Simulation summary

| Crystal | Theory | Remark | Result |
|---|---|---|---|
| cubic ZnS(100)/ZnAl$_2$Se$_4$(100) junction, fit 2 | r2SCAN+rVV10 | - | work of interfacial separation 1.82 J/m^2; shortest nearest-neighbor distance across the interface 2.21 Å; interface dipole (ID) 0.581 eV |
| Pm-3m KMgF3(100) on Cm InGa3N4(010) [wurtzite (11-20)] | r2SCAN+rVV10 | - | work of interfacial separation 1.35 J/m^2; shortest nearest-neighbor distance across the interface 2.08 Å; interface dipole (ID) -0.391 eV |
| CaO$_2$H$_2$(0001)/Cs$_2$O(0001) junction | r2SCAN+rVV10 | - | work of interfacial separation 0.179 J/m^2; shortest nearest-neighbor distance across the interface 2.73 Å; interface dipole (ID) -0.0627 eV |
| hexagonal MoS$_2$(0001)/MgO$_2$H$_2$(0001) junction | r2SCAN+rVV10 | - | work of interfacial separation 0.318 J/m^2; shortest nearest-neighbor distance across the interface 2.79 Å; interface dipole (ID) 0.405 eV |
| IrO$_2$(100)/Li$_2$Te(110) junction, fit 2 | r2SCAN+rVV10 | this method failed a lab check: work of separation | work of interfacial separation 1.77 J/m^2 |
| Bi$_2$OS$_2$(001)/BeTe(100) junction | r2SCAN+rVV10 | - | work of interfacial separation 0.717 J/m^2; shortest nearest-neighbor distance across the interface 2.10 Å; interface dipole (ID) -1.68 eV |
| Fm-3m TiN(100) on I-4 Ni3P(110) | r2SCAN+rVV10 | - | work of interfacial separation 2.48 J/m^2; shortest nearest-neighbor distance across the interface 1.96 Å; ΔΦ (TiN relative to Ni$_3$P) -2.04 eV |
| ScPt(110)/HgF$_2$(110) junction | r2SCAN+rVV10 | this method failed a lab check: work of separation | work of interfacial separation 4.98 J/m^2 |
| ZnGeN$_2$(010)/AlN(11$\bar{2}$0) junction | r2SCAN+rVV10 | - | work of interfacial separation 4.80 J/m^2; shortest nearest-neighbor distance across the interface 1.85 Å; interface dipole (ID) 0.850 eV |
| NaCl(110)/Ca$_3$BiN(110) junction | r2SCAN+rVV10 | - | work of interfacial separation 0.734 J/m^2; shortest nearest-neighbor distance across the interface 2.41 Å; interface dipole (ID) 1.31 eV |
| P63mc ZnO(0001)A on F-43m GaN(111)B, fit 2 | r2SCAN+rVV10 | - | work of interfacial separation 4.46 J/m^2; shortest nearest-neighbor distance across the interface 1.90 Å; interface dipole (ID) -0.837 eV |
| SrTe(100)/4H SiC(11$\bar{2}$0) junction | r2SCAN+rVV10 | - | work of interfacial separation 0.784 J/m^2; shortest nearest-neighbor distance across the interface 2.66 Å; interface dipole (ID) -1.06 eV |
| Ni(001)/In$_2$O$_3$(01$\bar{1}$2) (corundum type) | r2SCAN+rVV10 | this method failed a lab check: a work of adhesion's change between two substrates | work of separation (WoS) 2.32 J/m^2; metal–substrate work of adhesion W$_a$ (not exceeding 2σ_metal) 2.32 J/m^2; contact angle 102 degrees |
| PtGe$_2$(110)/TiPtGe(110) junction | r2SCAN+rVV10 | this method failed a lab check: work of separation | work of interfacial separation 2.32 J/m^2 |
| rhombohedral Ga$_2$O$_3$(0001)/Ca$_2$ZnN$_2$(001) junction | r2SCAN+rVV10 | - | work of interfacial separation 1.84 J/m^2; shortest nearest-neighbor distance across the interface 1.87 Å; interface dipole (ID) 1.11 eV |
| ZrB$_2$(10$\bar{1}$1)/MgO(100) junction | r2SCAN+rVV10 | this method failed a lab check: work of separation | work of interfacial separation 1.19 J/m^2 |
| Fm-3m NaCl(110) on Cmce LaOS(201) | r2SCAN+rVV10 | - | work of interfacial separation 0.648 J/m^2; shortest nearest-neighbor distance across the interface 2.20 Å; interface dipole (ID) -0.0525 eV |
| Ru(0001)/PdHg(101) junction, fit 4 | r2SCAN+rVV10 | - | work of interfacial separation 3.02 J/m^2; shortest nearest-neighbor distance across the interface 2.61 Å; ΔΦ (Ru relative to PdHg) 0.516 eV |
| Pnnm Pd2B(010) on Fm-3m MgO(100) | r2SCAN+rVV10 | this method failed a lab check: work of separation | work of interfacial separation 0.813 J/m^2 |
| Rb$_2$S(111)/BiGaO$_3$(010) junction | r2SCAN+rVV10 | - | work of interfacial separation 0.884 J/m^2; shortest nearest-neighbor distance across the interface 2.75 Å; interface dipole (ID) -1.35 eV |
| Ta(110)/ilmenite-structured MgTiO$_3$(10$\bar{1}$4) | r2SCAN+rVV10 | this method failed a lab check: a work of adhesion's change between two substrates | work of separation (WoS) 2.05 J/m^2; metal–substrate work of adhesion W$_a$ (not exceeding 2σ_metal) 2.05 J/m^2; contact angle 106 degrees |
| rock-salt NbN(100)/MgO(100) junction | r2SCAN+rVV10 | this method failed a lab check: work of separation | work of interfacial separation 0.650 J/m^2 |
| P42/mnm ZnF2(110) on F-43m ZnS(110) | r2SCAN+rVV10 | - | work of interfacial separation 0.763 J/m^2; shortest nearest-neighbor distance across the interface 1.93 Å; interface dipole (ID) 0.507 eV |
| GaAs(110)/Sr$_3$GeO(100) junction | r2SCAN+rVV10 | - | work of interfacial separation 1.21 J/m^2; shortest nearest-neighbor distance across the interface 2.32 Å; interface dipole (ID) 2.46 eV |
| YAlO$_3$(110)/La$_2$Si$_2$O$_7$(001) junction | r2SCAN+rVV10 | - | work of interfacial separation 2.02 J/m^2; shortest nearest-neighbor distance across the interface 1.94 Å; interface dipole (ID) 0.446 eV |
| BeSiN$_2$(010)/InSe(0001) [P6$_3$/mmc] junction | r2SCAN+rVV10 | - | work of interfacial separation 0.342 J/m^2; shortest nearest-neighbor distance across the interface 2.81 Å; interface dipole (ID) 0.547 eV |
| cubic ZnS(110)/Y$_6$WO$_{12}$(10$\bar{1}$1) junction, fit 2 | r2SCAN+rVV10 | - | work of interfacial separation 1.10 J/m^2; shortest nearest-neighbor distance across the interface 1.89 Å; interface dipole (ID) 2.42 eV |
| MgBr$_2$(0001)/ThS$_2$(011) junction, fit 2 | r2SCAN+rVV10 | - | work of interfacial separation 0.199 J/m^2; shortest nearest-neighbor distance across the interface 3.28 Å; interface dipole (ID) -0.187 eV |
| SnO$_2$(101)/RuSb$_2$(010) junction, fit 3 | r2SCAN+rVV10 | - | work of interfacial separation 1.28 J/m^2; shortest nearest-neighbor distance across the interface 1.97 Å; interface dipole (ID) 0.578 eV |
| LaOBr(001)/TiS$_3$(001) junction | r2SCAN+rVV10 | - | work of interfacial separation 0.224 J/m^2; shortest nearest-neighbor distance across the interface 3.43 Å; interface dipole (ID) 0.0143 eV |
| TiN(001)/SiO$_2$(0001) (quartz type) | r2SCAN+rVV10 | this method failed a lab check: a work of adhesion's change between two substrates | work of separation (WoS) 0.350 J/m^2; metal–substrate work of adhesion W$_a$ (not exceeding 2σ_metal) 0.349 J/m^2; contact angle 144 degrees |
| HgCdTe$_2$(100) [zincblende (110)]/ZnSnAs$_2$(110) junction | r2SCAN+rVV10 | - | work of interfacial separation 0.570 J/m^2; shortest nearest-neighbor distance across the interface 2.62 Å; interface dipole (ID) -0.210 eV |